PbZrSr2O6 (P4/mmm) by LDA (remark: doubtful: it includes the strain energy of another functional's geometry) => formation energy from the elements -2.83 eV atom⁻¹
KLaZrTiO6 (P2/m) by r2SCAN => lowest zone-center optical phonon frequency (negative if imaginary) -248.2 cm⁻¹
NbW3Se8 (Imm2) by GFN1-xTB (tight binding) => density of electronic states g(E) within roughly 0.4 eV on either side of the Fermi level 0.359 states/eV per atom
CdFeO2 (P4/mmm), at 1.5 GPa by PW91+U => net magnetization 0.99 Bohr magnetons per atom
Mo2S3Se (P3m1) by r²SCAN+D3(BJ) => volume per atom 18.5 Å³/atom
hexagonal InNi2 (P6_3/mmc), at a pressure of 4.5 GPa by r2SCAN => relative volume change -2.672 %
InIr3 (Pm-3m) by rev-vdW-DF2 => Hill-averaged Poisson ratio 0.346, polycrystalline longitudinal sound velocity 4.539 km/s, transverse sound velocity vt of the polycrystalline aggregate 2.204 km/s, elastic Debye temperature θD 294.6 K
alpha-beryllium sulfate by r2SCAN => compression modulus 36 GPa